1. LuSnPBr (R3m), -0.75% uniaxial strain along [0001]: DFT (PBE) N(E) within ~0.2 eV of EF 0.585 states/eV per atom, ⟨vF⟩ 2.507 10⁵ m/s
2. monoclinic Pd3PtGe2V2 (#6): DFT (PBEsol) E_form -0.33 eV per atom
3. trigonal Cu2ScAlO4 (#164), constrained to the Cu2GaAlO4 lattice: PW91 calculated Eg 1.84 eV
4. orthorhombic copper cobalt tin selenide (Cu2CoSnSe4) (#42), +1.5% [001] uniaxial strain: DFT-LDA magnetic moment per atom 0.00 μB/atom
5. BAlP2 (P-4m2): DFT-LDA Voigt–Reuss–Hill shear modulus 76.96 GPa, E_Hill 189.6 GPa, elastic constant C11 229.5 GPa, elastic constant C12 31.93 GPa, elastic constant C13 75.55 GPa
6. hexagonal Pd3Ni3GeSi2 (#174), (0001)-plane biaxial strain: +2.4%: DFT (PBEsol) mean atomic volume 12.7 Å3/atom
7. monoclinic WTa5Cr2N8 (#12), spin polarisation off: r2SCAN meta-GGA N(E) within ~0.4 eV of EF 0.432 states/eV per atom, energy relative to the FM-initialized state 351.7 meV per Cr atom
8. monoclinic ordered W0.5Mo0.5S1.5Se0.5 (#8), (100)-plane biaxial strain: +1.5%: PBE+D3(BJ) longest W–X distance (X = first-shell neighbor) 2.535 angstrom, out-of-plane strain normal to (100) -0.780 %
9. orthorhombic ordered CsNbI1.5Br1.5 (#38), (001)-plane biaxial strain: +1%: DFT-LDA strain energy Es 0.814 meV atom⁻¹, mean in-plane stress σ∥ (positive = tensile) 0.397 GPa
10. tetragonal AgCuSn (#107): DFT (PBEsol) mean atomic volume 17.2 Å3/atom
11. orthorhombic SiWO5 (#51): DFT (PBEsol) E_form -2.10 eV per atom
12. orthorhombic RhCo2Ni (#25), -1.2% [010] uniaxial strain: PET-OMat-S (machine-learned potential) mean atomic volume 11.7 Å3/atom
13. tetragonal LaYSc2O6 (#123): DFT (PBEsol) me* 0.58 m₀
14. cubic Ba2ZrMoO6 (#225), -3.6% [111] uniaxial strain: r2SCAN meta-GGA N(E) within ~0.2 eV of EF 0.300 states/eV per atom, near-EF spin polarization 99.54 %
15. GaAlBN3 (P3m1): r2SCAN meta-GGA cell length a 2.969 angstrom, unit-cell edge length c 7.288 angstrom, mass density 4.465 g cm⁻³, mean nearest-neighbour distance 1.733 angstrom
16. trigonal ordered CuGa0.5Al0.5O2 (#164): RPBE E_form -1.54 eV per atom